Computed values

Task: estimate the r2SCAN result for interstitial H in Tc2Al2GeSi (C2).
Answer: binding energy of one added H atom -1.45 eV, volume that one added H atom takes up 3.9 Å³ and change of the cell's net moment with one H atom added 0.00 μB

Task: estimate the r2SCAN result for Cl$_6$Na$_3$Tb (P-31c) (remark: 4f levels left out).
Answer: calculated band gap 5.74 eV